First-principles data

DFT (r2SCAN) gives ThFeCo4(10-10) surface (#187) a NH3 adsorption energy ΔE_ads in the molecular state from r2SCAN of -0.87 eV. DFT (r2SCAN) gives Sc9As5O5(001) surface (#85) a NH3 adsorption energy ΔE_ads in the molecular state from r2SCAN of -0.73 eV.